Computed values

| crystal | case | functional | remark | core-level Al 2p3/2 binding energy (from the vacuum level of the adsorbate-free surface, calibrated to one measured line) [eV] |
|---|---|---|---|---|
| α-Al<sub>2</sub>O<sub>3</sub>(1-102) after hydroxylation, with 4.1 OH/nm² in terminal and 4.1 OH/nm² in bridging positions | surface Al atom (bonded to 5 O, and to N of the adsorbate; 1.6 Å below the adsorbate-free surface's top heavy atom) beside intact adsorbed pyridine, areal coverage of 0.82 per square nanometer | r2SCAN ΔSCF on r2SCAN+rVV10 geometries | its calibration, in a metal, may not carry over | 79.07 |